Simulation summary

* AlH(N(CH$_{3}$)$_{2}$)2 adsorbed on the (111) surface of Al$_{3}$Sc terminated by both Al and Sc: optB88-vdW//rev-vdW-DF2 (remark: the same calculation in rev-vdW-DF2 missed its lab check on binding energies) harmonic Gibbs free energy of adsorption at 10 Pa and 200 °C -0.75 eV, harmonic Gibbs free energy of adsorption at 10 Pa and 300 °C -0.47 eV, harmonic Gibbs free energy of adsorption at 10 Pa and 400 °C -0.18 eV
* amorphous indium gallium zinc oxide with an atomic ratio of In:Ga:Zn = 1:3:6, H atom (neighbours Ga at 1.53 Å (which has 3 O); nearest O at 2.72 and 2.78 Å; H at 2.01 Å) at an O vacancy holding two H (charge 0; as two H on metals; the missing O was bonded to 1 In, 1 Ga and 1 Zn; nearest metals Ga at 2.2 Å, Zn at 2.2 Å, In at 2.3 Å, Zn at 3.3 Å and Zn at 3.5 Å): r2SCAN meta-GGA (remark: such values missed their lab check, which had only other elements; a learned potential made the glass) C_Q (e²qQ/h) of ²H 0.083 MHz, quadrupole asymmetry parameter η 0.01
* dissociation step *CCHCHCCC → *CCHCHC + *C2 on the (110) facet of IrAl terminated by both Al and Ir: harmonic transition-state theory on rev-vdW-DF2 (remark: this method missed its lab check on barriers) log10 of the rate constant of the forward reaction in s⁻¹ at 200 °C -4.3, log10 of the rate constant of the forward reaction in s⁻¹ at 300 °C -1.2, log10 of the rate constant of the forward reaction in s⁻¹ at 400 °C 0.9, log10 of the backward rate constant in site⁻¹ s⁻¹ at 300 °C and unit coverages -0.2
* an isolated pair of neutral Se and La atoms, lowest electronic state found, spin-unrestricted: scalar-relativistic r2SCAN (remark: spin-contaminated, so the true ground state's may differ) difference between the numbers of majority- and minority-spin electrons at 1.5 Å 1, difference between the numbers of majority- and minority-spin electrons at 1.6 Å 1
* Sc-doped zinc-blende AlN (25% of cations replaced), stress-free, one quasi-random Al36Sc12N48 cell: r2SCAN+rVV10 effective coordination number of Al 4.0, mean bond distance of Al to its bonded neighbours 1.907 angstrom, effective coordination number of Sc 4.0, mean bond distance of Sc to its bonded neighbours 2.065 angstrom, effective coordination number of N 3.9, mean bond distance of N to its bonded neighbours 1.933 angstrom
* cubic GaP, point defect Au$_\text{Ga}$, net spin 3 μB at charge +1 and 2 μB at charge 0: HSE06 hybrid DFT (remark: the spin is unsure; such values missed their lab check) relaxation energy in charge state +1, from the equilibrium geometry of charge state 0 0.16 eV, Huang–Rhys factor S for relaxation in charge state +1 from the geometry of charge state 0 11, ħΩ (charge +1, +1/0 configuration coordinate) 13 meV, relaxation energy in charge state 0, from the equilibrium geometry of charge state +1 0.16 eV, Huang–Rhys factor S for relaxation in charge state 0 from the geometry of charge state +1 11, ħΩ (charge 0, +1/0 configuration coordinate) 14 meV
* aqueous reaction H2O + H6N2O2Si2 (SMILES O[Si]1(O)N[SiH2]N1) → Si(OH)3(NHSiH2NH2), undissociated molecules at 1 mol/L in pure water, no explicit solvent: LC-ωPBE-D3(BJ)/SMD//B3LYP-D4 (remark: checked against only a few measurements) ΔG at 25 °C -87.8 kJ mol⁻¹
* NH$_{2}$/NH-terminated β-Si$_{3}$N$_{4}$(0001) with 6.0 NH$_{2}$ nm⁻² and 6.0 NH nm⁻², C atom (in C2H7NSi; bonded to 3 H and N; one of 2 alike) of the adsorbed product of the step N-H* + N-SiH(NMe2)2* → (N)2SiH(NMe2)* + HNMe2 (earlier: SiH(NMe2)3 binds at N-H and loses NMe2 as HNMe2), coverage 0.67 per nm²: HSE06 ΔSCF on r2SCAN+rVV10 geometries (remark: not checked against measurements; the product may have lower forms) C 1s core-level shift (CLS) referenced to C with 3 H and one N as bonded neighbors in the free tris(dimethylamino)silane (3DMAS) molecule -1.17 eV
* a 4-atom Ta cluster on α-cristobalite SiO2(101) with 4.9 F per nm², lowest form found, unreacted with the surface: r2SCAN+rVV10 (remark: this method missed its lab check; rests on an intact structure that is metastable against reacting with the surface) energy gain per atom on clustering of isolated adatoms (positive if clustering is favourable) 4.29 eV, energy to remove one atom from the cluster as an isolated adatom 5.98 eV, energy per atom relative to the bulk metal 3.79 eV, binding energy per atom relative to free atoms (positive = bound) 4.51 eV, fragmentation energy into adsorbed clusters of 2 and 2 atoms 6.07 eV
* hydroxylated anatase TiO2(001), with 4.7 terminal OH per nm², reaction O-Ti(OiPr)3* + H2O → O-Ti(OH)(OiPr)2* + iPrOH (co-reactant's ligand exchange; following O-H* + Ti(OiPr)4 → O-Ti(OiPr)3* + iPrOH; the grafted Ti is bonded to one O and one OH of the surface), 1.28 nm² cell: ωB97M-V//r2SCAN+rVV10 (remark: r2SCAN+rVV10 missed its lab check on barriers; a higher saddle may lie on the way; a lower path may exist; other bonds change too; the saddle covers only a later part of the step) activation barrier relative to the adsorbed state 0.54 eV, apparent barrier referenced to separated reactants -0.03 eV, E$_{a}$,rev (from adsorbed products) 0.08 eV, overall reaction barrier, maximum energy rise from any state to a subsequent state, including product desorption 0.95 eV
* free-standing (110) slab of tetragonal (P42/nmc) Hf$_{0.5}$Zr$_{0.5}$O$_{2}$ with 6 cation layers, indexed on a 3.6 × 3.6 × 5.2 Å cell, Hf and Zr in alternate planes, with 1 × (O replaced by NH) on each face per 26 Å² cell: r2SCAN+rVV10 (remark: not checked against measurements; it may have no barrier to the lower form; only metastable) cation layer 1–2 spacing change vs. bulk (layer 1 at surface, avg. of both sides) 0.8 %, cation layer 2–3 spacing change vs. bulk (layer 1 at surface, avg. of both sides) 1.8 %, cation layer 3–4 spacing change vs. bulk (layer 1 at surface, avg. of both sides) 1.2 %
* Ru + Au system (two neutral atoms in free space), lowest electronic state found, classical scattering by the repulsive part of the potential, by centre-of-mass energy: scalar-relativistic LDA (remark: not checked against measurements) transport cross-section σ$_{tr}$ at E = 100 eV 5.14 Å², transport cross-section σ$_{tr}$ at E = 300 eV 3.42 Å², transport cross-section σ$_{tr}$ at E = 1000 eV 2.03 Å², transport cross-section σ$_{tr}$ at E = 3000 eV 1.15 Å²